According to transition-state theory on CCSD(T)//ωB97M-V, the gas-phase reaction GaH2(tBu) → GaH + isobutane (remark: not checked against measurements) has a log10[k∞(200 °C)/s⁻¹] of -11.4, a log10[k∞(300 °C)/s⁻¹] of -7.2 and a log10[k∞(400 °C)/s⁻¹] of -4.2.
According to transition-state theory on ωB97M-V//PBE0-D3(BJ), the gas-phase reaction PH2(NEt2) → PH2(NHEt) + C2H4 (remark: not checked against measurements) has a log10[k∞(200 °C)/s⁻¹] of -18.5, a log10[k∞(300 °C)/s⁻¹] of -12.9 and a log10[k∞(400 °C)/s⁻¹] of -9.0.
At the transition-state theory on r2SCAN-D4//PBE0-D3(BJ) level, the gas-phase reaction Al(OiPr)3 → AlH(OiPr)2 + Me2CO (remark: not checked against measurements; the saddle lies below the separated products) shows a log10[k∞(200 °C)/s⁻¹] of -0.3, a log10[k∞(300 °C)/s⁻¹] of 2.3 and a log10[k∞(400 °C)/s⁻¹] of 4.2.
According to transition-state theory on PBE0-D3(BJ), the gas-phase reaction InMe2(StBu) → InMe2(SH) + Me2C=CH2 (remark: not checked against measurements) has a log10[k∞(200 °C)/s⁻¹] of -10.5, a log10[k∞(300 °C)/s⁻¹] of -6.0 and a log10[k∞(400 °C)/s⁻¹] of -2.9.
According to transition-state theory on PBE0-D3(BJ), the gas-phase reaction Al(OMe)3 → AlH(OMe)2 + HCHO (remark: not checked against measurements; the saddle lies below the separated products) has a log10[k∞(200 °C)/s⁻¹] of -8.2, a log10[k∞(300 °C)/s⁻¹] of -4.4 and a log10[k∞(400 °C)/s⁻¹] of -1.7.
According to transition-state theory on PBE0-D3(BJ), the gas-phase reaction Li(OMe) → LiH + HCHO (remark: not checked against measurements; the saddle lies below the separated products) has a log10[k∞(200 °C)/s⁻¹] of -9.0, a log10[k∞(300 °C)/s⁻¹] of -4.4 and a log10[k∞(400 °C)/s⁻¹] of -1.2.
According to transition-state theory on PBE0-D3(BJ), the gas-phase reaction SiF3(StBu) → SiF3(SH) + Me2C=CH2 (remark: not checked against measurements) has a log10[k∞(200 °C)/s⁻¹] of -5.4, a log10[k∞(300 °C)/s⁻¹] of -2.0 and a log10[k∞(400 °C)/s⁻¹] of 0.4.
According to transition-state theory on PBE0-D3(BJ), the gas-phase reaction ZnH(vinyl) → Zn + C2H4 (remark: not checked against measurements) has a log10[k∞(200 °C)/s⁻¹] of -19.8, a log10[k∞(300 °C)/s⁻¹] of -13.9 and a log10[k∞(400 °C)/s⁻¹] of -9.7.
At the transition-state theory on ωB97M(2)//PBE0-D3(BJ) level, the gas-phase reaction SiMe3(NEt2) → SiHMe3 + EtN=CHMe (remark: not checked against measurements) shows a log10[k∞(200 °C)/s⁻¹] of -24.7, a log10[k∞(300 °C)/s⁻¹] of -18.1 and a log10[k∞(400 °C)/s⁻¹] of -13.5.
At the transition-state theory on PBE0-D3(BJ) level, the gas-phase reaction ZnH(NEt2) → ZnH2 + EtN=CHMe (remark: not checked against measurements) shows a log10[k∞(200 °C)/s⁻¹] of -4.7, a log10[k∞(300 °C)/s⁻¹] of -1.4 and a log10[k∞(400 °C)/s⁻¹] of 0.9.
According to transition-state theory on CCSD(T)//PBE0-D3(BJ), the gas-phase reaction SbH2Me → SbH + CH4 (remark: not checked against measurements; the products need a change of spin) has a log10[k∞(200 °C)/s⁻¹] of -7.1, a log10[k∞(300 °C)/s⁻¹] of -3.5 and a log10[k∞(400 °C)/s⁻¹] of -0.9.
At the transition-state theory on PBE0-D3(BJ) level, the gas-phase reaction BCl2(O2CH) → BHCl2 + CO2 (remark: not checked against measurements) shows a log10[k∞(200 °C)/s⁻¹] of -4.9, a log10[k∞(300 °C)/s⁻¹] of -1.8 and a log10[k∞(400 °C)/s⁻¹] of 0.3.